Computed values

transition-state theory on ωB97M-V//r²SCAN+rVV10 with a CCSD(T) cluster correction run on hydroxylated α-cristobalite SiO2(101) surface with a single-silanol density of 4.9 OH/nm², etch step (*O)3Si(OH) + H2O(g) → (*O)2Si(OH)2 + *OH (H2O breaking the Si-O back bond), 1.63 nm² slab cell (remark: r2SCAN+rVV10 missed its lab check on barriers) finished: log10 of the rate of passing over the activation barrier in s⁻¹ per available site, gas reactant at 1 Torr, 25 °C = -18.3, log10 of the rate of passing over the activation barrier in s⁻¹ per available site, gas reactant at 1 Torr, 250 °C = -9.8, log10 of the rate of passing over the activation barrier in s⁻¹ per available site, gas reactant at 1 Torr, 600 °C = -5.2, log10 k_ads→TS (s⁻¹) at 25 °C, adsorbed state as reactant = -17.4, log10 k_ads→TS (s⁻¹) at 250 °C, adsorbed state as reactant = -4.7, log10 k_ads→TS (s⁻¹) at 600 °C, adsorbed state as reactant = 2.1
CCSD(T)//ωB97X-D3(BJ) run on reaction CH3CO(g) + e⁻ → CO⁺(g) + CH3(g) + 2e⁻, parent molecule: acetyl radical (remark: not checked against measurements) finished: thermochemical threshold at 0 K = 14.36 eV